4H-SiC(112̄0)/SiO₂ interface structure, C atom (bonded to 1 C at 1.26 Å and 2 Si at 1.89 to 1.92 Å; bonded to the added C; 6.4 Å into the 4H-SiC from the interface) at interstitial C (charge +2; 7.3 Å into the 4H-SiC from the interface) in a stack; HSE06 (remark: one small model of the interface); IAO partial charge on C in the ground state -0.28 e